Simulation summary

Crystal & Symmetry & System & Method & Remark & Result \\
\hline
a-GaZnO (Ga:Zn = 1:2) & - & Zn atom (bonded to 4 O; 3.36 Å from the defect) (the higher in coupling of 2 such) at an O vacancy holding one H (charge +1; as H on metal; the missing O was bonded to 1 Ga and 3 Zn; nearest metals Ga at 1.7 Å, Zn at 2.2 Å, Zn at 2.3 Å, Zn at 2.6 Å and Zn at 3.4 Å) & LAK on r2SCAN geometries & such values missed their lab check; a learned potential made the glass & ⁶⁷Zn quadrupolar coupling constant C_Q 22.5 MHz \\
OH-functionalized amorphous SiO2 (4.1 groups/nm²) & - & reaction (O)2BCl* + H2O → (O)2B(OH)* + HCl (co-reactant's ligand exchange; following O-H* + BCl3 → O-BCl2* + HCl and then O-H* + O-BCl2* → (O)2BCl* + HCl; the grafted B is bonded to two O of the surface), slab area 1.45 nm² per cell & HSE06-D3(BJ)//r2SCAN+rVV10 & r2SCAN+rVV10 missed its lab check on barriers; one patch of a glass that a learned potential made & activation energy from the adsorbed state 0.47 eV; E(TS) − E(separated reactants) 0.08 eV; activation barrier for the reverse reaction, starting from the adsorbed products 0.75 eV; overall activation energy (maximum energy increase from any state to any later state, including desorption) 0.47 eV \\
indium(III) phosphide (InP) & F-43m, #216 & P-site Se in the core of the 30° P-core Shockley partial, Burgers vector 1/6⟨112⟩, line along ⟨110⟩, glide plane (111), core structure: glide set, with its core atoms paired along the line, one defect per 16.7 Å of line & HSE06 on r2SCAN geometries & the same calculation in r2SCAN missed its lab check in Si; includes the potential of a charged line, which depends on the cell & segregation energy to the dislocation with E_F at VBM + 0.55 eV, sign chosen so that positive means attraction -0.04 eV; segregation energy to the dislocation with E_F at VBM + 1.29 eV, sign chosen so that positive means attraction 1.06 eV \\
cubic gallium(III) arsenide & - & pair made of a H interstitial and substitutional Si on the Ga site, charge +1, spin 1/2, about C3v symmetry, nucleus: Ga with 4 As at 2.44 to 2.46 Å, 6.8 Å from the atom with the most spin, mean of 3 alike & HSE06 & this charge is never the stable one; the isotropic part lacks core polarization & A_iso(⁶⁹Ga) 26.7 MHz; Ga-69 dipolar hyperfine constant A_dip (A∥ = A_iso + 2A_dip) 1.65 MHz \\
an extra Ni atom in hydrogenated amorphous carbon (a-C:H) with 36% H & - & charge 0, mean over cells & r2SCAN & not checked against measurements; the glass is a bond-switching model; an electronic state is unsure; a lower path may be missing & E_m for migration 10 Å away from the lowest-energy site 2.57 eV \\
alpha-arsenic selenide & - & substitutional Te on the Se site, occupying 4e with 2 As neighbours at an average 2.45 Å & HSE06 & - & nearest-neighbor Te-As distance (charge state 0) 2.62 Å; Δr(Te) from the lattice site, q = 0 0.21 Å \\
zircon-type hafnium orthosilicate & - & pair made of substitutional Ti on the Hf site and substitutional P on the Si site, q = -3, point group C1 & HSE06 at r2SCAN's lattice & - & average distance between the defect P atom and 3 neighboring O atoms 1.575 Å \\
nickel monoaluminide (NiAl) & Pm-3m, #221 & vacancy-mediated Sn diffusion, Sn_Ni + V_Ni start, lowest-energy pair with Sn on the Al site, rich limits from the elemental phases or spontaneous vacancy formation, competing phases ignored & r2SCAN & this method missed its lab check; an upper bound; diffusion in real samples may be far faster & activation energy of diffusion with equilibrium vacancies, Ni-rich 3.02 eV; activation energy of diffusion with equilibrium vacancies, Al-rich 1.96 eV \\
the aqueous cleavage of the Mo-O bond of MoO2(OH)-OMoO2OH (a cluster model of MoO3) by OH⁻ & - & 6 further explicit waters, etchant at 1 mol/L, hydrolysis & ωB97M-V/C-PCM//B3LYP-D4 & this method missed its lab check; the metal has fewer neighbors than in many solids, so may react far more easily than its film; the metal may hold too few waters; ωB97M-V's barriers on metals are below measured ones; forms with a further bridge, which can be much lower, were left out & ΔG‡(25 °C, largest rise from reactants or any earlier minimum) 52.2 kJ/mol; log10 k (Eyring, per bond, k in s⁻¹, 25 °C, 1 M etchant) 3.7 \\
Si on Mo's site in a stack of monoclinic HfO2(010) between Mo(110) electrodes & - & outermost electrode layer at interface 1, site coordinated by 10 Mo + 1 O, 9.4×10¹³ cm⁻² & HSE06 & one site in one model; a hybrid's energy for a metal is a doubtful reference; not checked against measurements & formation energy at the electrode's Fermi level (against Si and bcc Mo) -0.52 eV \\
hexagonal lanthana & P-3m1, #164 & substitutional Cu on the La site & G0W0@r2SCAN + r2SCAN relaxation energies & less sure for a partly filled d or f shell; r2SCAN misplaces the host's 4f levels; the host's gap may be too narrow; not converged with the cell's size; not checked against measurements & trap level E_t − E_v (3+/2+) 0.43 eV; trap level E_t − E_v (0/-) 1.81 eV; trap level E_t − E_v (-/2-) 2.53 eV \\
clean (111) surface of platinum & - & surface Pt atom (bonded to 9 Pt, and to B of the adsorbate; 0.1 Å above the adsorbate-free surface's top heavy atom; one of 2 alike) beside the adsorbed product of the step BCl3 → BCl2* + Cl*, θ = 0.94 nm⁻² & r2SCAN on r2SCAN+rVV10 geometries & the program warned about the relaxation's electronic state; the product may have lower forms & ground-state QTAIM charge of Pt -0.18 e; final-state Bader charge of Pt, including the core-hole charge -0.10 e \\
amorphous SiOCN with 11% H (modelled as Si40O40N18C10H14) & - & one NO molecule, at one cell's bottleneck, in a ring of 8 Si, 2 C, 1 N and 5 O atoms, centred 1.96 Å from the nearest atom of the undisturbed glass, closest contact N to H 2.33 Å & r2SCAN on r2SCAN+rVV10 geometries & not checked against measurements; the glass is a bond-switching model; the search can miss sites where the gas takes an electron or reacts & gas permeation barrier, taken as the maximum insertion energy along the easiest path through the glass with respect to the free gas 1.01 eV; diffusion energy barrier ΔE_diff (top of the easiest pathway through the glass, with the lowest-energy site as zero) 1.18 eV \\
α-aluminum oxide & R-3c, #167 & substitutional Ir on the Al site, charge -1, spin 1/2, about C1 symmetry, nucleus: Ir with 6 O at 2.04 to 2.27 Å, part of the defect and with the most spin & PBEsol on HSE06 geometries & transition-metal guests' couplings missed their lab check; much of the isotropic part may be the PAW potential's error; the PAW potential made test molecules' isotropic parts too large; the orbital term is left out, and may be large; the isotropic part lacks core polarization & ¹⁹³Ir isotropic hyperfine parameter a 29.7 MHz \\
a bilayer of HfSSe (Se-Hf-S from the bottom) on HfS2 in AbC AbC stacking & - & sites lettered from the bottom, anions in capitals, strained to a common lattice & r2SCAN+rVV10 & not checked against measurements & computed band gap 0.98 eV \\
amorphous HfAl2O5 & - & reaction Hf-O + NH3 → Hf-NH2 + H-O of one molecule with one Hf-O bond, at one 2.12 Å bond picked as typical, with the attacked Hf bonded to 6 O, and the leaving O to 2 Al and 1 Hf at angles of 117° and 132° to the bond & r2SCAN on r2SCAN+rVV10 geometries & barely checked against measurements; a learned potential made the glass; other bonds change too; probably about 0.2 eV too low, to judge by coupled cluster on molecules; the search is unsure in glasses with a metal; the attacked bond doesn't fully break & reaction barrier measured from the free molecule and the empty glass 2.74 eV \\
(111) face of bare gold & - & ordered monolayer of the amine C8H19N (R-NH2 → RNH2*, R = octyl), surface density 4.58 molecules per nm², 1 in each cell & rev-vdW-DF2 & this kind of calculation missed its lab check; such tilts were far too large; without the herringbone reconstruction & θ_tilt of the chains (vs surface normal) 36 deg \\
reaction Ni(dmap)2* → Ni(dmap)* + dmap* on Ni/Si-terminated NiSi(111) precovered with 10.4 O per nm² & - & 1.54 nm² cell, dmap: 1-dimethylamino-2-propoxide & harmonic transition-state theory on rev-vdW-DF2 & this method missed its lab check on clean surfaces' barriers; the surface itself rearranges; the layer rearranges into a lower form than its reference; an adsorbed state may be short-lived; the layer has a lower arrangement that the search missed; the barrier may be far too high, as the path may not begin at the reactant's lowest pose; counts from the reactant's rearranged layer; the top may be too high, as its layer is in a higher form than the reactant's; may include a further rebuilding of the surface; a lower path may have been missed & log10 of the rate constant of the forward reaction in s⁻¹ at 200 °C -3.9; log10 of the rate constant of the forward reaction in s⁻¹ at 300 °C -1.0; log10 of the rate constant of the forward reaction in s⁻¹ at 400 °C 1.1 \\
amorphous phase of GeO2 & - & one NH3 molecule, at one cell's bottleneck, in a ring of 9 Ge and 9 O atoms, centred 2.01 Å from the nearest atom of the undisturbed glass, closest contact H to O 2.07 Å & transition-state theory on r2SCAN+rVV10 & not checked against measurements; a learned potential made the glass; may hold only below about 10^-8 Pa; a lower path may be missing; uncertain by an order of magnitude or more; a real film may be far more permeable & log10 permeability coefficient (mol m⁻¹ s⁻¹ Pa⁻¹) for that cell at 25 °C, dilute gas -18.8 \\
ruthenium metal (Ru) & P6_3/mmc, #194 & Ar bound to a monovacancy, Ar at a site neighboring 12 Ru & PBEsol on rescaled r2SCAN geometries & not checked against measurements; the small cell strains the interstitial, raising its energy & interstitial Ar–vacancy binding energy without zero-point correction (positive = attractive) 8.18 eV; zero-point-corrected vacancy binding energy E_bind of interstitial Ar (ZPE from r2SCAN, positive when binding is favorable) 8.23 eV \\
a-InGaZnO (In:Ga:Zn = 2:3:1) & - & Ga atom (bonded to 4 O; 3.57 Å from the defect) at interstitial H (charge -1; as H on metal; nearest metals Zn at 1.7 Å, Zn at 2.0 Å, In at 2.4 Å, In at 2.8 Å and Ga at 3.6 Å) & LAK on r2SCAN geometries & such values missed their lab check; a learned potential made the glass; usually not the lowest form at this charge; includes a lasting rearrangement of the glass; the sign means little, as η is near 1 & ⁷¹Ga QCC (C_Q) -12.8 MHz \\
H2O* → OH* + H* on Rh(111) with 1.3 hfac ligands per nm² preadsorbed & - & 1.57 nm² cell, hfac: hexafluoroacetylacetonate & optB88-vdW//rev-vdW-DF2 & the same calculation in rev-vdW-DF2 missed its lab check on clean surfaces' barriers; the clean surface's cell may differ in width & change in apparent activation energy relative to the clean surface, both measured from the gas phase -0.19 eV \\
amorphous HfO2 on amorphous In3GaZn2O8 & - & Zn atom (bonded to 3 O at 1.97 to 2.15 Å and 1 Ga at 2.48 Å; 1.6 Å from the defect's centre; 1.3 Å into the amorphous In3GaZn2O8 from the interface) at an O vacancy (charge 0; 0.5 Å into the amorphous In3GaZn2O8 from the interface) in a stack & HSE06 ΔSCF & atoms' shifts narrowly missed their lab check; one small model of the interface & Zn 2p binding energy shift relative to the average inside the defect-free amorphous In3GaZn2O8 -0.01 eV \\
reaction H2O* + O* → 2 OH* on Al/Rh-terminated RhAl(110) precovered with 8.9 O per nm² & - & cell cross-section 1.01 nm^2 & harmonic transition-state theory on RPBE//rev-vdW-DF2 & the surface itself rearranges; the layer rearranges into a higher form than its reference, and a lower one may exist; may include a further rebuilding of the surface & log₁₀(k_1/s⁻¹), forward step, per site with θ = 1 for each adsorbed reactant, T = 200 °C 11.7; log₁₀(k_1/s⁻¹), forward step, per site with θ = 1 for each adsorbed reactant, T = 300 °C 11.9; log₁₀(k_1/s⁻¹), forward step, per site with θ = 1 for each adsorbed reactant, T = 400 °C 12.1; log10 of the backward rate constant in site⁻¹ s⁻¹ at 300 °C and unit coverages 3.6 \\
wurtzite gallium(III) nitride & - & pair made of the Ga vacancy and substitutional Si on the Ga site, charge 0, C1 symmetry, local vibrational mode: the 2nd highest of 7, mostly of atoms other than the defect's Si & PBEsol at r2SCAN's lattice & the ground state's spin is unsure; may lie within the host's longitudinal optical band & ν_harm 739 1/cm \\
vapor-phase exchange reaction of Si(CH3)3(N(CH3)2) with SiCl(CH3)3 producing SiCl(CH3)2(N(CH3)2) and Si(CH3)4 & - & - & transition-state theory with Eckart tunneling on PW6B95-D3(BJ)//ωB97X-D3(BJ) & not checked against measurements & decadic logarithm of the reaction rate constant in cm³ per molecule per second at 100 °C in the high-pressure limit -45.6; decadic logarithm of the reaction rate constant in cm³ per molecule per second at 200 °C in the high-pressure limit -39.3; decadic logarithm of the reaction rate constant in cm³ per molecule per second at 300 °C in the high-pressure limit -35.2; decadic logarithm of the reaction rate constant in cm³ per molecule per second at 400 °C in the high-pressure limit -32.3 \\
Ga-Y co-doped wurtzite AlN with 4.17% Ga and 4.17% Y on the cation sites & - & fully relaxed, one Al44Ga2Y2N48 SQS, uniform switching through the layered hexagonal (P6_3/mmc) structure & PBEsol & not checked against measurements & ferroelectric switching barrier 201.0 meV per formula unit; energy of the switched state relative to the initial state, with the dopant sites unchanged 0.8 meV per formula unit \\
antipolar orthorhombic Pbca HfO2 with cation fractions of 6.25% aluminum and 6.25% tantalum & - & Hf28Al2Ta2O64 SQS supercell, one configuration, matched to the polar phase's (001) plane at 0% biaxial strain, own lowest-energy orientation & r2SCAN & not checked against measurements & shortest edge length of the pseudo-cubic unit cell 4.991 Å; intermediate pseudo-cubic cell parameter 5.016 Å; maximum pseudocubic lattice parameter 5.256 Å \\
hydroxylated monoclinic HfO2(-111), with 2.3 terminal OH and 2.3 bridging OH per nm² & - & band of the Hf-O stretch of OH bonded to Hf (one mode per cell) at the reacting site before the step O-H* + SiCl4 → O-SiCl3* + HCl, 1.3 nm² cell & PBEsol & not checked against measurements; less sure, as it couples to atoms that were held; rough, from few k-points & per-cell infrared absorption intensity summed over x and y in the surface plane 26 km/mol \\
heavily doped GaSb (F-43m) with 1.56% substitution of Sb by Se ([Se] = 2.7×10²⁰ cm⁻³) & - & periodic doping, neutral charge state, lattice vectors held at pristine r2SCAN+rVV10 values, SOC off & r2SCAN & not checked against measurements & band velocity at the Fermi surface normalized to the undoped band's (corrected for the dopant array's band folding) 0.98; band-unfolding weight on the Fermi surface 96 %; selenium admixture in the band at the Fermi energy 3.5 %; percentage contribution of the replaced atom to the undoped band at the Fermi level 0.8 % \\
β-Si3N4(0001) slab terminated by 6.0 NH2 and 6.0 NH per square nanometer of surface & - & N atom (in a molecule with no bond to the surface; bonded to 2 C and Si; accepting an H bond from N; one of 3 alike) of intact adsorbed SiH(NMe2)3, θ = 0.67 nm⁻² & PBEsol ΔSCF on r2SCAN+rVV10 geometries & not checked against measurements & ΔE_B(N 1s) relative to gas-phase 3DMAS (N bound to 2 C and Si) -0.60 eV \\
bare MgO(100) & - & Xe atom (no bond to the surface) of reacted XeF2 (split into Xe (with no bond to the surface) and 2 × F (on Mg)), coverage 0.71 per nm² & PBEsol ΔSCF on r2SCAN+rVV10 geometries & not checked against measurements; other products may be lower & ΔBE(Xe 3d5/2) vs. gas-phase XeF2 (reference Xe bonded to 2 F) -4.36 eV \\